Relaxed structures from a DFT study of interstitial Ni at the As core of the Lomer edge dislocation in GaAs (F-43m)

They can include metastable forms and reference structures, such as a clean host or a free molecule. Learned potentials proposed many of the starting structures, and made any amorphous part.

The defect in the dipole's cell (As280Ga280Ni, charge -1, net moment 1 μB), relaxed in r2SCAN:
561
Lattice="19.9079 -20.1493 -2.0116 19.9108 20.1493 1.9971 0 0 16.0337" pbc="T T T"
As 30.481 -4.944 -0.096
Ga 27.749 -0.651 -0.057
Ga 19.975 -17.998 -0.001
As 22.063 -16.562 -0.007
As 18.117 -16.481 0.006
Ga 24.434 -12.287 -0.009
Ga 20.446 -12.247 -0.007
Ga 16.544 -12.148 -0.005
Ga 12.628 -11.991 -0.007
As 26.506 -10.891 -0.01
As 18.53 -10.76 -0.007
As 22.455 -10.814 -0.01
As 10.613 -10.684 -0.007
As 14.634 -10.688 -0.007
Ga 8.632 -6.684 -0.005
Ga 12.594 -6.683 -0.007
Ga 16.49 -6.573 -0.008
Ga 20.356 -6.483 -0.01
Ga 24.366 -6.478 -0.012
Ga 28.446 -6.424 -0.006
Ga 32.556 -6.392 -0.022
As 10.613 -5.369 -0.006
As 6.729 -5.232 -0.005
As 14.497 -5.232 -0.007
As 18.343 -5.044 -0.01
As 22.3 -5.035 -0.014
As 26.328 -4.992 -0.026
As 34.697 -4.978 -0.014
Ga 9.402 -1.244 -0.006
Ga 11.833 -1.245 -0.005
Ga 5.571 -0.825 -0.002
Ga 15.667 -0.825 -0.008
Ga 1.577 -0.74 0.001
Ga 19.672 -0.743 -0.009
Ga 23.698 -0.696 -0.012
Ga 37.393 -0.691 -0.007
Ga 33.479 -0.524 0.01
Ga 30.495 -3.407 1.898
As 19.567 -19.403 1.997
Ga 18.311 -15.08 2.01
Ga 22.267 -15.141 1.998
As 20.343 -13.664 2.001
As 24.352 -13.739 1.996
As 16.477 -13.523 2
Ga 18.526 -9.367 1.997
Ga 22.452 -9.37 1.995
Ga 26.491 -9.409 2.001
Ga 30.522 -9.402 1.994
Ga 10.613 -9.342 1.997
Ga 14.622 -9.342 1.997
As 8.605 -8.025 1.999
As 12.62 -8.025 1.997
As 16.572 -7.941 1.997
As 20.464 -7.906 1.995
As 24.456 -7.938 1.993
As 28.491 -7.901 2.005
Ga 10.615 -4.036 1.998
Ga 6.848 -3.87 1.999
Ga 14.384 -3.87 1.998
Ga 18.152 -3.63 1.994
Ga 22.118 -3.601 1.988
Ga 26.202 -3.535 1.976
Ga 34.852 -3.518 1.988
As 8.793 -2.517 1.998
As 12.439 -2.519 1.999
As 5.129 -2.217 2.001
As 16.104 -2.217 1.995
As 20.037 -2.151 1.993
As 24.042 -2.122 1.986
As 37.019 -2.114 1.988
As 28.196 -2.041 1.96
As 32.884 -2.003 1.956
Ga 8.193 1.909 2.002
Ga 13.045 1.909 1.998
Ga 4.071 2.1 2.005
Ga 17.17 2.098 1.996
Ga 21.18 2.145 1.995
Ga 25.111 2.205 1.99
Ga 35.984 2.254 2.029
Ga 28.798 2.645 1.973
Ga 32.268 2.668 1.98
As 10.618 3.108 2
As 6.253 3.469 2.002
As 14.986 3.467 1.998
As 19.088 3.584 1.996
As 23.056 3.639 1.995
As 26.776 3.91 1.986
As 34.289 3.93 1.995
As 30.524 4.256 1.985
Ga 8.6 7.719 2.002
Ga 12.63 7.721 2.001
Ga 16.704 7.866 1.999
Ga 20.697 7.898 1.996
Ga 24.597 7.996 1.991
Ga 28.51 8.157 1.99
As 10.614 9.241 2.002
As 14.628 9.266 2.001
As 18.685 9.335 1.998
As 22.611 9.387 1.993
As 26.503 9.46 1.992
Ga 24.646 13.577 1.993
Ga 16.758 13.68 2.001
Ga 20.776 13.667 1.998
As 18.832 15.118 1.996
As 22.792 15.106 1.995
Ga 19.957 -18.004 4.002
As 22.05 -16.567 3.999
As 18.083 -16.508 4.002
Ga 24.433 -12.288 4.002
Ga 20.448 -12.243 4.002
Ga 16.542 -12.146 4.002
Ga 12.625 -11.99 4.001
As 26.507 -10.894 4.004
As 18.53 -10.76 4.001
As 22.457 -10.812 3.999
As 10.612 -10.683 4.002
As 14.632 -10.687 4.001
Ga 8.632 -6.683 4.003
Ga 12.595 -6.682 4.001
Ga 16.495 -6.571 4.001
Ga 20.366 -6.48 3.997
Ga 24.378 -6.474 3.994
Ga 28.475 -6.38 3.994
Ga 32.576 -6.377 3.996
As 10.613 -5.368 4.002
As 6.728 -5.231 4.004
As 14.501 -5.231 4.002
As 18.351 -5.043 3.998
As 22.314 -5.032 3.995
As 26.353 -4.983 3.989
As 34.696 -4.976 3.995
As 30.529 -4.85 3.981
Ga 9.399 -1.243 4.003
Ga 11.833 -1.244 4.003
Ga 5.559 -0.826 4.006
Ga 15.674 -0.826 4
Ga 1.55 -0.744 4.008
Ga 19.686 -0.746 3.998
Ga 23.724 -0.706 3.992
Ga 37.334 -0.698 3.995
Ga 27.816 -0.644 3.973
Ga 33.252 -0.635 3.987
As 7.755 0.527 4.005
As 13.478 0.527 4.002
As 3.687 0.694 4.007
As 17.548 0.693 3.999
As 21.579 0.742 3.996
As 25.616 0.812 3.989
As 35.451 0.829 3.997
As 29.287 1.321 3.988
As 31.779 1.329 3.988
Ga 10.618 4.635 4.005
Ga 6.409 4.91 4.007
Ga 14.826 4.91 4.003
Ga 18.877 5.007 4.001
Ga 22.843 5.051 3.999
Ga 26.683 5.286 3.99
Ga 34.372 5.3 3.998
Ga 30.523 5.556 3.991
As 8.584 6.213 4.006
As 12.65 6.214 4.005
As 16.79 6.412 4.003
As 20.807 6.475 4
As 24.668 6.617 3.994
As 28.516 6.822 3.994
As 32.53 6.825 3.994
Ga 14.637 10.756 4.007
Ga 18.684 10.781 4.003
Ga 22.612 10.781 3.998
Ga 26.515 10.806 3.996
As 16.678 12.218 4.005
As 20.673 12.242 4.001
As 24.565 12.208 3.998
As 12.631 12.27 4.006
Ga 22.991 16.519 3.999
Ga 19.028 16.55 3.999
As 21.11 18.001 3.999
As 19.561 -19.405 6.005
Ga 18.304 -15.086 5.998
Ga 22.264 -15.143 6.002
As 20.338 -13.669 6
As 24.349 -13.743 6.002
As 16.474 -13.526 6.004
Ga 18.529 -9.365 6.004
Ga 22.457 -9.366 6.001
Ga 26.503 -9.394 6.001
Ga 30.526 -9.398 6.003
Ga 10.613 -9.341 6.006
Ga 14.623 -9.341 6.004
As 8.605 -8.025 6.007
As 12.62 -8.024 6.005
As 16.574 -7.941 6.004
As 20.468 -7.904 6.002
As 24.463 -7.931 6
As 28.511 -7.874 6.002
Ga 10.614 -4.036 6.007
Ga 6.845 -3.87 6.008
Ga 14.385 -3.869 6.006
Ga 18.158 -3.63 6.003
Ga 22.128 -3.601 6
Ga 26.221 -3.531 5.996
Ga 34.828 -3.526 6.004
Ga 30.526 -3.381 6.006
As 8.791 -2.518 6.006
As 12.439 -2.519 6.007
As 5.123 -2.219 6.01
As 16.107 -2.218 6.004
As 20.044 -2.152 6.002
As 24.055 -2.123 5.998
As 36.994 -2.118 6
As 28.221 -2.034 5.989
As 32.831 -2.026 6.003
Ga 8.188 1.907 6.009
Ga 13.046 1.908 6.006
Ga 4.061 2.096 6.012
Ga 17.174 2.096 6.003
Ga 21.186 2.142 6.001
Ga 25.124 2.195 5.996
Ga 35.934 2.205 6.004
Ga 28.794 2.657 5.996
Ga 32.262 2.662 5.997
As 10.617 3.106 6.008
As 6.246 3.465 6.01
As 14.988 3.466 6.006
As 19.091 3.582 6.004
As 23.063 3.633 6
As 26.772 3.916 5.997
As 34.282 3.923 6
As 30.525 4.258 5.997
Ga 8.603 7.718 6.011
Ga 12.632 7.72 6.01
Ga 16.705 7.866 6.008
Ga 20.696 7.899 6.003
Ga 24.598 7.995 6
Ga 28.51 8.157 5.998
As 10.617 9.243 6.011
As 14.629 9.265 6.011
As 18.685 9.336 6.007
As 22.612 9.386 6.002
As 26.503 9.46 6
Ga 24.645 13.578 6.002
Ga 16.762 13.68 6.008
Ga 20.774 13.669 6.005
As 18.827 15.12 6.005
As 22.789 15.106 6.004
Ga 19.966 -18.001 8.005
As 22.056 -16.565 8.006
As 18.101 -16.493 8
Ga 24.434 -12.287 8.003
Ga 20.445 -12.248 8.004
Ga 16.544 -12.148 8.007
Ga 12.627 -11.991 8.009
As 26.509 -10.89 8.002
As 18.53 -10.76 8.007
As 22.455 -10.815 8.002
As 10.612 -10.684 8.01
As 14.634 -10.688 8.008
Ga 8.632 -6.683 8.012
Ga 12.595 -6.682 8.009
Ga 16.495 -6.571 8.008
Ga 20.366 -6.48 8.006
Ga 24.378 -6.472 8.004
Ga 28.473 -6.381 8.012
Ga 32.573 -6.377 8.018
As 10.613 -5.369 8.011
As 6.727 -5.231 8.012
As 14.5 -5.231 8.009
As 18.35 -5.043 8.007
As 22.314 -5.032 8.005
As 26.353 -4.98 8.004
As 34.691 -4.972 8.016
As 30.524 -4.85 8.034
Ga 9.398 -1.244 8.011
Ga 11.832 -1.244 8.011
Ga 5.557 -0.826 8.014
Ga 15.673 -0.826 8.008
Ga 1.546 -0.745 8.016
Ga 19.685 -0.746 8.006
Ga 23.722 -0.705 8.004
Ga 37.326 -0.7 8.006
Ga 27.814 -0.641 8.001
Ga 33.234 -0.641 8.025
As 7.753 0.526 8.013
As 13.477 0.526 8.01
As 3.684 0.693 8.015
As 17.547 0.692 8.007
As 21.578 0.742 8.005
As 25.614 0.813 8.002
As 35.438 0.822 8.007
As 29.282 1.325 8.006
As 31.773 1.33 8.006
Ga 10.618 4.634 8.012
Ga 6.409 4.909 8.013
Ga 14.826 4.91 8.01
Ga 18.876 5.008 8.007
Ga 22.841 5.053 8
Ga 26.682 5.288 8.003
Ga 34.37 5.296 8.003
Ga 30.523 5.559 8.001
As 8.585 6.213 8.014
As 12.65 6.214 8.013
As 16.789 6.412 8.012
As 20.806 6.476 8.005
As 24.667 6.618 8.004
As 28.515 6.823 8.002
As 32.53 6.825 8.001
Ga 14.637 10.759 8.015
Ga 18.683 10.782 8.011
Ga 22.611 10.781 8.006
Ga 26.514 10.805 8.004
As 16.677 12.222 8.015
As 20.672 12.244 8.009
As 24.564 12.208 8.006
As 12.63 12.279 8.017
Ga 22.983 16.52 8.008
Ga 19.012 16.552 8.011
As 21.097 17.999 8.009
As 19.587 -19.397 10.012
Ga 18.31 -15.082 10.006
Ga 22.268 -15.141 10.009
As 20.342 -13.666 10.009
As 24.352 -13.739 10.008
As 16.478 -13.524 10.012
Ga 18.526 -9.367 10.011
Ga 22.451 -9.372 10.006
Ga 26.497 -9.401 10.004
Ga 30.522 -9.392 10.011
Ga 10.613 -9.343 10.014
Ga 14.622 -9.343 10.012
As 8.605 -8.026 10.015
As 12.62 -8.025 10.013
As 16.572 -7.942 10.012
As 20.464 -7.907 10.009
As 24.454 -7.94 10.003
As 28.496 -7.888 10.008
Ga 10.614 -4.036 10.015
Ga 6.845 -3.87 10.016
Ga 14.383 -3.87 10.014
Ga 18.152 -3.63 10.011
Ga 22.118 -3.601 10.011
Ga 26.204 -3.532 10.016
Ga 34.829 -3.516 10.029
As 8.791 -2.518 10.015
As 12.438 -2.519 10.015
As 5.125 -2.218 10.019
As 16.104 -2.218 10.013
As 20.037 -2.151 10.011
As 24.042 -2.122 10.009
As 37.002 -2.116 10.013
As 28.197 -2.033 10.011
As 32.838 -2.019 10.045
Ga 8.19 1.908 10.016
Ga 13.044 1.908 10.013
Ga 4.066 2.098 10.017
Ga 17.169 2.098 10.01
Ga 21.178 2.145 10.007
Ga 25.103 2.212 9.997
Ga 35.963 2.232 9.989
Ga 28.795 2.655 10.02
Ga 32.26 2.668 10.013
As 10.617 3.106 10.015
As 6.249 3.466 10.017
As 14.985 3.466 10.014
As 19.086 3.584 10.011
As 23.05 3.643 10.003
As 26.772 3.915 10.007
As 34.284 3.925 10.005
As 30.522 4.262 10.007
Ga 8.603 7.721 10.016
Ga 12.631 7.723 10.016
Ga 16.702 7.869 10.016
Ga 20.696 7.898 10.011
Ga 24.596 7.995 10.008
Ga 28.51 8.156 10.007
As 10.617 9.246 10.019
As 14.626 9.272 10.021
As 18.684 9.336 10.015
As 22.61 9.386 10.01
As 26.503 9.459 10.008
Ga 24.644 13.578 10.01
Ga 16.758 13.684 10.02
Ga 20.772 13.669 10.014
As 18.825 15.121 10.016
As 22.788 15.106 10.012
Ga 30.491 -3.413 10.107
Ga 19.977 -17.996 12.015
As 22.065 -16.561 12.015
As 18.113 -16.486 12.014
Ga 24.433 -12.287 12.012
Ga 20.446 -12.247 12.015
Ga 16.545 -12.148 12.016
Ga 12.629 -11.991 12.018
As 26.506 -10.892 12.009
As 18.53 -10.76 12.016
As 22.455 -10.814 12.012
As 10.613 -10.685 12.018
As 14.634 -10.688 12.017
Ga 8.631 -6.684 12.019
Ga 12.593 -6.683 12.017
Ga 16.49 -6.573 12.016
Ga 20.356 -6.483 12.013
Ga 24.363 -6.481 12.006
Ga 28.485 -6.375 12.004
Ga 32.507 -6.336 12.043
As 10.612 -5.369 12.019
As 6.728 -5.232 12.02
As 14.497 -5.232 12.018
As 18.342 -5.044 12.015
As 22.299 -5.035 12.014
As 26.327 -5 12.008
As 34.685 -4.972 12.03
Ga 9.4 -1.244 12.019
Ga 11.832 -1.244 12.019
Ga 5.566 -0.825 12.021
Ga 15.666 -0.825 12.016
Ga 1.566 -0.74 12.022
Ga 19.67 -0.743 12.012
Ga 23.694 -0.698 12.007
Ga 37.365 -0.691 12.009
Ga 27.728 -0.618 11.987
Ga 33.357 -0.559 11.994
As 7.759 0.528 12.021
As 13.473 0.528 12.018
As 3.697 0.697 12.023
As 17.538 0.695 12.015
As 21.56 0.747 12.012
As 25.571 0.839 11.999
As 35.511 0.87 11.993
As 29.281 1.302 12.017
As 31.782 1.328 12.015
Ga 10.618 4.635 12.019
Ga 6.41 4.91 12.02
Ga 14.825 4.91 12.018
Ga 18.875 5.008 12.015
Ga 22.84 5.054 12.011
Ga 26.681 5.287 12.012
Ga 34.375 5.298 12.008
Ga 30.525 5.56 12.012
As 8.585 6.214 12.02
As 12.649 6.215 12.02
As 16.789 6.412 12.018
As 20.805 6.476 12.015
As 24.666 6.618 12.013
As 28.516 6.823 12.012
As 32.534 6.825 12.01
Ga 14.627 10.769 12.027
Ga 18.681 10.783 12.019
Ga 22.61 10.781 12.014
Ga 26.514 10.805 12.012
As 16.675 12.222 12.024
As 20.671 12.243 12.017
As 24.564 12.207 12.013
As 12.621 12.292 12.044
Ga 22.986 16.519 12.017
Ga 19.018 16.552 12.023
As 21.102 18 12.018
As 30.46 -4.829 12.162
As 19.603 -19.393 14.024
Ga 18.31 -15.08 14.024
Ga 22.27 -15.14 14.021
As 20.343 -13.665 14.021
As 24.353 -13.738 14.019
As 16.479 -13.522 14.023
Ga 18.526 -9.367 14.021
Ga 22.452 -9.37 14.018
Ga 26.493 -9.404 14.014
Ga 30.513 -9.401 14.02
Ga 10.613 -9.342 14.022
Ga 14.622 -9.343 14.022
As 8.605 -8.026 14.024
As 12.62 -8.025 14.022
As 16.572 -7.942 14.021
As 20.463 -7.907 14.019
As 24.454 -7.938 14.015
As 28.488 -7.897 14.006
Ga 10.614 -4.036 14.023
Ga 6.853 -3.871 14.024
Ga 14.378 -3.871 14.022
Ga 18.133 -3.631 14.019
Ga 22.07 -3.604 14.016
Ga 26.085 -3.535 13.999
Ga 34.952 -3.514 14.027
As 8.794 -2.517 14.023
As 12.436 -2.519 14.023
As 5.138 -2.216 14.027
As 16.093 -2.216 14.021
As 20.008 -2.148 14.018
As 23.969 -2.116 14.016
As 37.082 -2.106 14.02
As 28.023 -2.043 13.954
As 33.149 -1.868 14.031
Ga 8.194 1.91 14.025
Ga 13.043 1.909 14.022
Ga 4.073 2.1 14.027
Ga 17.168 2.099 14.02
Ga 21.177 2.147 14.018
Ga 25.105 2.213 14.015
Ga 35.976 2.248 14.005
Ga 28.802 2.649 14.019
Ga 32.266 2.669 14.019
As 10.618 3.109 14.024
As 6.254 3.469 14.026
As 14.984 3.467 14.023
As 19.085 3.585 14.02
As 23.051 3.642 14.017
As 26.777 3.911 14.015
As 34.288 3.929 14.014
As 30.526 4.26 14.016
Ga 8.602 7.72 14.024
Ga 12.628 7.722 14.024
Ga 16.704 7.866 14.022
Ga 20.696 7.898 14.02
Ga 24.596 7.996 14.017
Ga 28.51 8.157 14.016
As 10.614 9.243 14.024
As 14.627 9.265 14.023
As 18.684 9.335 14.023
As 22.61 9.387 14.018
As 26.503 9.46 14.017
Ga 24.645 13.577 14.017
Ga 16.75 13.686 14.028
Ga 20.774 13.668 14.021
As 18.828 15.12 14.027
As 22.791 15.106 14.021
Ni 29.716 -3.719 14.087
Ga 30.842 -2.051 15.231
As 7.762 0.529 16.03
As 13.474 0.528 16.027
As 3.704 0.698 16.033
As 17.54 0.695 16.025
As 21.562 0.747 16.023
As 25.585 0.829 16.018
As 35.573 0.907 16.049
As 29.296 1.287 16.009
As 31.808 1.317 16.017
Ga 10.618 4.636 16.029
Ga 6.411 4.911 16.031
Ga 14.825 4.911 16.027
Ga 18.876 5.008 16.025
Ga 22.841 5.053 16.023
Ga 26.682 5.287 16.018
Ga 34.377 5.298 16.021
Ga 30.526 5.561 16.018
As 8.585 6.215 16.03
As 12.649 6.215 16.029
As 16.789 6.412 16.027
As 20.806 6.476 16.025
As 24.667 6.618 16.02
As 28.516 6.823 16.02
As 32.535 6.824 16.02
Ga 14.635 10.755 16.026
Ga 18.682 10.782 16.027
Ga 22.611 10.781 16.023
Ga 26.514 10.806 16.021
As 16.675 12.218 16.029
As 20.672 12.243 16.025
As 24.564 12.208 16.022
As 12.626 12.261 16.024
Ga 23.007 16.518 16.024
Ga 19.071 16.553 16.028
As 21.136 18.006 16.026
